crystal & space group & case & method & result \\
\hline
SnCu$_2$Pd$_2$ & I4mm & on the lattice of Au2Cu2Sn & MACE-MPA-0 (machine-learned potential) & lowest zone-centre optic mode frequency (negative when imaginary) 57.99 cm⁻¹ \\
HgRb$_2$Se & Fm-3m & - & PET-MAD-S 1.6 (machine-learned potential) & lowest zone-centre optic mode frequency (negative when imaginary) 40.54 cm⁻¹ \\
CdLaSi & P6$_3$/mmc & - & HSE06 & lowest zone-centre optic mode frequency (negative when imaginary) 68.13 cm⁻¹ \\
In$_2$Ba & Imma & -0.75% biaxial strain in the (001) plane & HSE06 & lowest zone-centre optic mode frequency (negative when imaginary) 62.31 cm⁻¹ \\
Sb$_3$GaS$_3$Se$_3$ & R3 & on the lattice of In3GaS3Se3 & SevenNet-l3i5 (machine-learned potential) & lowest zone-centre optic mode frequency (negative when imaginary) 32.98 cm⁻¹ \\
CuIn3As2S2 & P-4m2 & - & SevenNet-l3i5 (machine-learned potential) & lowest zone-centre optic mode frequency (negative when imaginary) 49.07 cm⁻¹ \\
NiTa$_2$ & Fmmm & - & HSE06 & lowest zone-centre optic mode frequency (negative when imaginary) 85.41 cm⁻¹ \\
AuFeF$_6$ & R-3 & +1.6% biaxial strain in the (10-10) plane, other dimensions held & HSE06 & lowest zone-centre optic mode frequency (negative when imaginary) 72.48 cm⁻¹ \\
Ir$_2$HfSc$_2$ & P-3m1 & +0.75% uniaxial strain along [11-20] & HSE06 & lowest zone-centre optic mode frequency (negative when imaginary) 123.3 cm⁻¹ \\
ordered Sr$_2$LaAl$_{0.5}$In$_{0.5}$O & I4/mmm & - & PBEsol & lowest zone-centre optic mode frequency (negative when imaginary) -31.81 cm⁻¹ \\
SnSc$_2$PbO$_6$ & R3 & - & PBEsol & lowest zone-centre optic mode frequency (negative when imaginary) 81.65 cm⁻¹; average electronic part of the relative permittivity 5.485; polarization-averaged long-wavelength refractive index 2.342; birefringence (n$_e$ − n$_o$) -0.059 \\
GaCdZr$_4$ & I422 & +2% uniaxial strain along [110], other dimensions held & PBEsol & lowest zone-centre optic mode frequency (negative when imaginary) 83.98 cm⁻¹ \\
ordered Cd$_{0.4}$Zn$_{0.6}$S$_{0.4}$Se$_{0.6}$ & R3m & - & PBEsol & lowest zone-centre optic mode frequency (negative when imaginary) 29.52 cm⁻¹ \\
ordered Ga$_{0.25}$Al$_{0.75}$P$_{0.5}$As$_{0.5}$ & Amm2 & at 2 GPa & r2SCAN & lowest zone-centre optic mode frequency (negative when imaginary) 78.82 cm⁻¹; lattice thermal conductivity (κ$_{xx}$ + κ$_{yy}$ + κ$_{zz}$)/3 at 300 K 45.90 W/(m K); mean phonon thermal conductivity κ$_{ph}$ at 300 K, excluding phonon-isotope scattering 46.75 W/(m K) \\
SnCu$_4$Mg & F-43m & - & r2SCAN & lowest zone-centre optic mode frequency (negative when imaginary) 78.56 cm⁻¹ \\
Nb$_4$WTa & Cmmm & - & PBEsol & lowest zone-centre optic mode frequency (negative when imaginary) 129.7 cm⁻¹ \\
ordered HgSe$_{0.8}$Te$_{0.2}$ & R3m & - & PBEsol & lowest zone-centre optic mode frequency (negative when imaginary) 15.85 cm⁻¹ \\
GaIrRuMg & F-43m & - & PBEsol & lowest zone-centre optic mode frequency (negative when imaginary) 131.4 cm⁻¹; electron-phonon coupling parameter 0.476; mean free path of electrons at 300 K 5.348 nm \\
AgK$_3$Br$_2$ & I4/mmm & - & PBEsol & lowest zone-centre optic mode frequency (negative when imaginary) 23.26 cm⁻¹; average electronic part of the relative permittivity 3.609; polarization-averaged long-wavelength refractive index 1.900 \\
Be$_2$Cd$_3$SSe$_4$ & R3m & - & PBEsol & lowest zone-centre optic mode frequency (negative when imaginary) 24.04 cm⁻¹ \\
CdMgS2 & P4/mmm & - & SevenNet-l3i5 (machine-learned potential) & lowest zone-centre optic mode frequency (negative when imaginary) 69.50 cm⁻¹ \\
Fr2WOCl5 & I4mm & at 2 GPa & PBEsol & lowest zone-centre optic mode frequency (negative when imaginary) 35.62 cm⁻¹ \\
SnHgK$_2$Se$_4$ & I-42m & -3% biaxial strain in the (001) plane & HSE06 & lowest zone-centre optic mode frequency (negative when imaginary) 40.47 cm⁻¹ \\
Mg$_4$CsAs$_3$ & P4/mmm & - & r2SCAN & lowest zone-centre optic mode frequency (negative when imaginary) 41.70 cm⁻¹; lattice thermal conductivity (κ$_{xx}$ + κ$_{yy}$ + κ$_{zz}$)/3 at 300 K 2.565 W/(m K); κ$_L$ (⊥ c, 300 K) 3.438 W/(m K); mean phonon thermal conductivity κ$_{ph}$ at 300 K, excluding phonon-isotope scattering 2.630 W/(m K) \\